Simulation summary

Q: What does rev-vdW-DF2 give for Sc(C2H5)Cp2 adsorbed on Al/Sc-terminated Al3Sc(111) (remark: some starts fell apart, so it may be short-lived)?
A: The Bader net charge Q_ads is -0.46 e, the ΔΦ (after minus before adsorption) at one adsorbate per 2.03 nm² is -0.63 eV and the highest harmonic vibrational frequency of the adsorbate is 3153 cm-1.

Q: What does PBEsol on rescaled r2SCAN geometries give for a self-supporting film (orientation (001), thickness 0.62 nm) of orthorhombic Ru₂Si in No. 62 (10-atomic-layer slab, both surfaces Si-terminated, unrelaxed spacing of 0.24 Å to the subsurface Ru layer, T = 300 K, transport along [010]) (remark: not checked against measurements)?
A: The conductance per unit width in the ballistic limit is 5.11 G₀/nm, the ballistic Landauer conductance per cross-sectional area G/A is 0.645 ×10¹⁵ S/m², the bulk-normalized ballistic conductance per area is 0.859 and the conductivity relative to bulk at the same constant relaxation time is 0.709.

Task: estimate the DD-RSH-CAM result for a substitutional Fe impurity at the B site in zinc blende boron nitride (remark: less sure for a partly filled d or f shell; a charge may not be stable; this method missed its lab check).
Answer: (2+/+) charge transition level above the VBM 0.04 eV, (2+/+) charge transition level below the CBM 6.50 eV, (+/0) charge transition level above the VBM 0.19 eV and (+/0) charge transition level below the CBM 6.35 eV

Q: What does r2SCAN+rVV10 give for Mg-doped polar orthorhombic Hf₀.₅Zr₀.₅O₂ (Pca2₁) with Mg on 3.12% of cation sites and charge-compensating vacancies on 1.56% of O sites ((111)-oriented film at +1% biaxial strain, single Zr₁₆Hf₁₅MgO₆₃ special quasirandom structure)?
A: The Mg effective coordination number is 5.4, the average bond length l_av of Mg is 2.113 angstrom, the Hf effective coordination number is 6.7, the average bond length l_av of Hf is 2.134 angstrom, the Zr effective coordination number is 6.6 and the average bond length l_av of Zr is 2.148 angstrom.

Task: estimate the HSE06 (partly with r2SCAN force constants) + T-matrix and Boltzmann transport result for a substitutional Al impurity at the Ga site in cubic gallium arsenide (charge q = 0, n_def = 1×10²⁰ cm⁻³) (remark: the same calculation in r2SCAN missed its lab check).
Answer: drop in κ_lat at T = 300 K 14 % and additional thermal resistivity at 300 K 3.4 m K/kW

Q: What does RPBE//r2SCAN+rVV10 give for the removal of one surface atom as GaF3(g) on (0001) surface of GaN, three quarters of its topmost gallium atoms capped by OH and the remainder by H₂O, following adsorption of 5.7 HF per square nanometer (cell area 1.05 nm²) (remark: not checked against measurements; a rebuilt layer, which a real surface needn't reach; an upper bound; the polar slab has an unscreened field; the starting surface has a lower form)?
A: The lowest removal energy found among the sites, with any ligands supplied by the surface is 1.83 eV.

Q: What does rev-vdW-DF2 give for substitutional Ag at a lattice site 2.3 Å below the stepped Mo(321) surface (remark: this method missed its lab check on pure metals)?
A: The formation energy of substitutional Ag on the Mo site (referenced to the elemental solids) is 2.12 eV and the seg. energy (ref. like site at depth 4.0 Å, negative favors this site) is 0.31 eV.

Task: estimate the ωB97X-D3(BJ) result for the gas-phase reaction Si(CH3)2(N(CH3)2)2 + Si(NH2)(OSiH3)3 → Si(CH3)2(N(CH3)2)(NHSi(OSiH3)3) + HN(CH3)2 (second reactant: a molecular model of an amino group on oxide; surface modeled: silicon oxynitride).
Answer: distance between the newly bonded Si and N atoms in the first product 1.73 angstrom, MBO of the newly formed Si–N bond in product 1 1.07, Hirshfeld charge of the reaction-site Si atom in the first product 0.45 e, length of the newly formed H–N bond in the second product 1.01 angstrom and Mayer bond order of the new H-N bond in the second product 0.98

Q: What does GGA-PBEsol give for orthorhombic Ga₃Pd₅ in No. 55 (r²SCAN geometry, c < a < b setting)?
A: The specific Sharvin conductance, (001) plane is 0.458 ×10¹⁵ S/m², the specific Sharvin conductance, (100) plane is 0.401 ×10¹⁵ S/m², the specific Sharvin conductance, (010) plane is 0.382 ×10¹⁵ S/m², the specific Sharvin conductance, (110) plane is 0.394 ×10¹⁵ S/m², the specific Sharvin conductance, (101) plane is 0.443 ×10¹⁵ S/m² and the specific Sharvin conductance, (011) plane is 0.457 ×10¹⁵ S/m².

Q: What does rev-vdW-DF2//r2SCAN+rVV10 give for the reaction Hf(NMe2)4 → C8H23HfN4* + H* (by C-H scission; Hf(NMe2)4 = tetrakis(dimethylamido)hafnium) at a full inhibitor layer of trimethoxy(propyl)silane (bound by Si(nPr)(OMe)3 → SiC6H15O3* + ½ H2; 1.9 per nm²) on clean Ru(0001) (supercell area of 1.57 nm²) (remark: not checked against measurements)?
A: The ΔE_TS (vs. separated reactants) is 0.87 eV, the reaction barrier from the adsorbed state is 1.52 eV, the transition-state destabilization by the inhibitor (positive if raised), inhibited minus uninhibited surface at their respective best sites is 3.71 eV and the ΔE_rxn (separated reactants → adsorbed products) is 0.23 eV.

Task: estimate the r²SCAN result for boron-doped zinc blende AlN, 12.5 at.% on the cation sublattice (stress-free, Al₄₂B₆N₄₈ SQS supercell, one configuration) (remark: the same calculation in HSE06 missed its lab check).
Answer: computed bandgap (counting any defect levels) 3.80 eV

Task: estimate the harmonic transition-state theory on optB88-vdW//rev-vdW-DF2 result for the F-transfer step from adsorbed CF₃C(O)O to the Rh(211) surface, CF₃C(O)O* → CF₂C(O)O* + F* (remark: the same calculation in rev-vdW-DF2 missed its lab check on barriers).
Answer: log10 of the forward rate constant in s⁻¹ at 200 °C 0.6, log10 of the forward rate constant in s⁻¹ at 300 °C 2.8, log10 of the forward rate constant in s⁻¹ at 400 °C 4.4 and log10 of the site-normalized backward rate constant in s⁻¹ at unit coverages, 300 °C -0.3

Task: estimate the r2SCAN-D4//ωB97X-D3(BJ) result for gaseous PbH4 (name: lead tetrahydride) (remark: not checked against measurements; the ion is at best metastable).
Answer: adiabatic electron affinity (AEA) 0.15 eV and vertical detachment energy of the anion 1.46 eV

Q: What does r2SCAN+rVV10 give for the Ti interstitial in tellurantimony (antimony telluride) (remark: the spin is unsure; a lower state may be missing)?
A: The unpaired-electron count n_unp at a net charge of +3 is 1 and the Ti local moment for q = +3 (PAW sphere) is 0.83 μB.

Q: What does GGA-PBEsol give for the 1/2⟨110⟩ dislocation of edge character in cubic aluminum in No. 225 (slip vector 1/2⟨110⟩ on (111), line sense along ⟨112⟩, dipole configuration with 25 Å between the two cores) (remark: not checked against measurements)?
A: The minimum relative change in atomic Voronoi volume at the dislocation core, relative to bulk is -2.5 %, the max. ΔV/V_bulk of the atomic Voronoi cells at the core is 8.0 % and the width of the edge displacement-difference profile between 25% and 75% of full slip is 9.3 angstrom.

Task: estimate the rev-vdW-DF2 result for MoO₂Cl* → MoO₂* + Cl* on the Si-terminated Mo₃Si(110) surface (remark: this method missed its lab check).
Answer: activation energy from the adsorbed reactant 0.36 eV